Relaxed structures from a DFT study of Ga on Si's site next to interstitial F in SiC (P63mc); 4H polytype, on the hexagonal site of Si

They can include metastable forms, forms that only their symmetry keeps from distorting, and reference structures, such as a clean host or a free molecule. Many lattices were held, and may come from another functional. Learned potentials proposed many of the starting structures, and made any amorphous part.

A supercell with the defect (80 C, 1 F, 1 Ga and 79 Si atoms, charge -1, net moment 1 μB), relaxed in HSE06:
161
Lattice="-6.1558 10.6622 0 7.6948 -2.6655 -10.0772 -12.3116 -5.3311 0" pbc="T T T"
Si -6.186 -0.022 -10.054
Si 0.004 -0.001 -10.071
Si -4.61 2.664 -10.064
Si -1.534 2.672 -10.053
Si -3.076 5.362 -10.023
C -6.154 -5.33 -8.19
C -3.073 -5.33 -8.193
C -7.698 -2.668 -8.189
C -4.615 -2.661 -8.197
C -1.536 -2.662 -8.192
C 1.539 -2.66 -8.184
C 4.614 -2.664 -8.196
C -9.238 -0.004 -8.19
C -6.176 -0.008 -8.171
C -3.077 0.002 -8.189
C 0.006 0 -8.177
C 3.074 0.001 -8.193
C -10.773 2.665 -8.191
C -7.694 2.662 -8.2
C -4.625 2.664 -8.17
C -1.525 2.664 -8.161
C 1.541 2.664 -8.185
C -6.148 5.335 -8.194
C -0.003 5.33 -8.193
C -3.076 5.362 -8.143
Si -4.61 -6.221 -7.56
Si 0 -3.552 -7.559
Si -6.155 -3.547 -7.569
Si -3.076 -3.549 -7.565
Si -4.621 -0.879 -7.567
Si -1.54 -0.885 -7.559
Si 1.537 -0.888 -7.553
Si 4.611 -0.892 -7.576
Si -9.231 1.774 -7.565
Si -6.161 1.774 -7.552
Si -3.077 1.779 -7.557
Si 3.077 1.775 -7.557
Si -7.684 4.438 -7.572
Si -4.614 4.445 -7.551
Si 1.535 4.442 -7.559
Si -0.006 7.106 -7.565
Si -7.704 -0.894 -7.549
Si 0.004 1.775 -7.546
Si -1.54 4.446 -7.549
Si -3.08 7.122 -7.537
C -7.714 -6.233 -5.692
C -9.233 -3.557 -5.659
C -6.153 -3.544 -5.68
C -3.078 -3.543 -5.677
C -10.774 -0.89 -5.662
C -7.698 -0.894 -5.658
C -4.619 -0.868 -5.685
C -1.541 -0.884 -5.663
C 1.534 -0.89 -5.658
C -12.322 1.77 -5.677
C -9.226 1.77 -5.679
C -6.159 1.778 -5.661
C -3.077 1.782 -5.661
C 0.004 1.776 -5.652
C -10.76 4.439 -5.665
C -7.675 4.434 -5.695
C -4.612 4.443 -5.66
C -1.537 4.443 -5.656
C -6.158 7.109 -5.662
C -3.083 7.114 -5.65
Si -6.161 -5.33 -5.105
Si -4.615 -2.639 -5.063
Si -10.772 2.643 -5.055
Si -9.197 5.338 -5.055
Si -10.77 -2.665 -5.034
Si -7.692 -2.668 -5.036
Si -1.541 -2.662 -5.039
Si -9.231 0 -5.038
Si -6.158 0.006 -5.04
Si -3.08 0.008 -5.045
Si -0.002 0.001 -5.036
Si 3.075 -0.004 -5.039
Si -7.695 2.669 -5.037
Si -4.618 2.666 -5.039
Si -1.537 2.667 -5.037
Si -6.149 5.328 -5.041
Si -3.075 5.332 -5.036
Si 0 5.331 -5.037
Si -4.62 7.997 -5.031
Si -1.541 7.991 -5.031
C -12.614 5.214 -3.3
C -4.631 -2.519 -3.216
C -9.224 -0.016 -3.15
C -3.073 0.026 -3.154
C -10.771 2.566 -3.209
C -7.695 2.664 -3.152
C -9.054 5.322 -3.236
C -6.104 5.329 -3.153
C -9.269 -5.338 -3.148
C -10.772 -2.668 -3.145
C -7.696 -2.657 -3.146
C -12.315 -0.019 -3.148
C -6.168 0.021 -3.15
C -0.009 0.002 -3.147
C -13.87 2.63 -3.149
C -4.616 2.665 -3.15
C -1.537 2.665 -3.148
C -3.068 5.319 -3.148
C -7.691 8.01 -3.15
C -4.621 7.995 -3.144
Si -10.789 -4.442 -2.518
Si -7.743 -4.419 -2.511
Si -12.313 -1.782 -2.52
Si -9.229 -1.776 -2.519
Si -6.158 -1.747 -2.522
Si -3.074 -1.74 -2.531
Si -13.85 0.874 -2.519
Si -10.767 0.859 -2.537
Si -7.697 0.904 -2.524
Si -4.623 0.895 -2.524
Si -1.539 0.898 -2.52
Si -15.387 3.541 -2.518
Si -12.305 3.52 -2.512
Si -3.078 3.549 -2.521
Si -9.256 3.571 -2.534
Si -6.158 3.553 -2.525
Si -7.635 6.216 -2.541
Si -4.594 6.215 -2.52
Ga -10.556 6.38 -2.452
Si -6.157 8.889 -2.518
F -10.905 4.511 -2.01
C -10.773 -4.443 -0.623
C -12.309 -1.78 -0.624
C -9.23 -1.777 -0.623
C -6.151 -1.767 -0.62
C -13.858 0.873 -0.62
C -10.771 0.881 -0.632
C -7.692 0.891 -0.622
C -4.617 0.891 -0.626
C -1.537 0.892 -0.624
C -15.402 3.548 -0.622
C -12.379 3.511 -0.577
C -9.209 3.543 -0.605
C -3.078 3.548 -0.623
C -6.152 3.554 -0.624
C -13.85 6.223 -0.623
C -7.683 6.221 -0.63
C -4.612 6.217 -0.623
C -9.234 8.896 -0.627
C -6.158 8.887 -0.622
C -10.758 6.286 -0.461
Si -10.77 -2.666 -0.004
Si -7.687 -2.662 -0.005
Si -12.31 0 -0.009
Si -9.233 0.003 -0.007
Si -6.158 0.004 -0.002
Si -3.079 0.003 -0.007
Si -0.001 -0.001 -0.002
Si -10.782 2.664 -0.006
Si -4.62 2.665 -0.006
Si -1.537 2.665 -0.003
Si -15.388 5.325 -0.008
Si -6.156 5.33 -0.003
Si -3.081 5.322 -0.002
Si -7.699 7.994 -0.01
Si -4.624 7.993 -0.003
